DFT results

CoAgZn2 [P4/mmm] by r²SCAN → plasma frequency 5.24 eV, rms Fermi velocity 7.35 ×10⁵ m/s, resistivity times mean free path 14.5 ×10⁻¹⁶ Ω m², lowest plasma frequency 3.98 eV, highest plasma frequency 5.77 eV, resistivity times mean free path along best axis 12.3 ×10⁻¹⁶ Ω m²
SrAg2GaGe [I4mm] by r²SCAN → plasma frequency 5.49 eV, rms Fermi velocity 8.27 ×10⁵ m/s, resistivity times mean free path 14.3 ×10⁻¹⁶ Ω m², lowest plasma frequency 4.71 eV, highest plasma frequency 6.80 eV, resistivity times mean free path along best axis 10.4 ×10⁻¹⁶ Ω m²
ZrVB4 [Pbam] by r²SCAN → plasma frequency 2.98 eV, rms Fermi velocity 3.92 ×10⁵ m/s, resistivity times mean free path 23.5 ×10⁻¹⁶ Ω m², lowest plasma frequency 2.12 eV, highest plasma frequency 3.79 eV, resistivity times mean free path along best axis 15.0 ×10⁻¹⁶ Ω m²
Y2MgSe3 [I4/mmm] by r²SCAN → plasma frequency 3.71 eV, rms Fermi velocity 6.60 ×10⁵ m/s, resistivity times mean free path 24.6 ×10⁻¹⁶ Ω m², lowest plasma frequency 0.85 eV, highest plasma frequency 4.50 eV, resistivity times mean free path along best axis 16.8 ×10⁻¹⁶ Ω m²
Y6As2P3S [C2/m] by r²SCAN → plasma frequency 3.33 eV, rms Fermi velocity 7.83 ×10⁵ m/s, resistivity times mean free path 35.9 ×10⁻¹⁶ Ω m², lowest plasma frequency 2.90 eV, highest plasma frequency 3.62 eV, resistivity times mean free path along best axis 31.4 ×10⁻¹⁶ Ω m²
Cu2Au4Zn [I4/mmm] by r²SCAN → plasma frequency 6.51 eV, rms Fermi velocity 10.2 ×10⁵ m/s, resistivity times mean free path 12.9 ×10⁻¹⁶ Ω m², lowest plasma frequency 5.82 eV, highest plasma frequency 6.83 eV, resistivity times mean free path along best axis 11.9 ×10⁻¹⁶ Ω m²
Y3CSe [C2/c] by r²SCAN → plasma frequency 1.58 eV, rms Fermi velocity 2.44 ×10⁵ m/s, resistivity times mean free path 51.3 ×10⁻¹⁶ Ω m², lowest plasma frequency 1.14 eV, highest plasma frequency 2.06 eV, resistivity times mean free path along best axis 31.6 ×10⁻¹⁶ Ω m²
Ni4ZnSi [C2/m] by r²SCAN → plasma frequency 5.27 eV, rms Fermi velocity 4.69 ×10⁵ m/s, resistivity times mean free path 8.73 ×10⁻¹⁶ Ω m², lowest plasma frequency 5.02 eV, highest plasma frequency 5.44 eV, resistivity times mean free path along best axis 8.23 ×10⁻¹⁶ Ω m²